DFT results

When C on O's site next to F on O's site in alpha-Al2O3 [R-3c] (charge -3, C1 symmetry, atom: the defect's F, with 2 Al as neighbours) is calculated with r2SCAN meta-GGA, the Al–F–Al bond angle is 90 degrees.